Calculated properties

Compound, Space group, System, Method, Remark, top zone-centre optical mode [cm-1]
InNaTe2, P-4m2, -, PBEsol, without LO-TO splitting, 183
Ag2SrS2, I41/amd, "+2% strain along [110], no Poisson relaxation", HSE06, without LO-TO splitting, 336